DFT results

Crystal & Space group & Case & Method & Result \\
\hline
Ba4MgSn & P4/mmm & - & PBEsol & volume 45 Å3/atom \\
CaMg3O4 & Cmmm & Bi substituting for Ca, 1 in 6 & WC & net μ_spin per cell 1 μ_B; largest on-site spin moment 0.339 μ_B \\
CaGe₂P₂ & R3̄m & nanosheet, 1-layer & r2SCAN & EA 3.8 eV \\
Ti₃W₅ & C2/m & - & optB86b-vdW & DOS near EF (about ±0.4 eV) 0.982 states/eV per atom \\